First-principles data

unsupported (001) nanosheet comprising 6 cationic layers of orthorhombic Pca21-ZrO2, polar axis c, 1×2 cell, with 2 × (OH⁻ added on the positive face and H⁺ added on the negative face), doped with 1 La for Zr and 1 interstitial H per 53 Å² cell, dopants in the middle layers | r2SCAN+rVV10 (remark: not checked against measurements) | ECN_av(La): 6.2 | average nearest-neighbor bond length of La: 2.388 Å | average net Bader charge per La atom: 2.16 e | shortest lanthanum–hydrogen distance: 3.13 Å | average bond vector change in regions remote from the dopants: 0.13 Å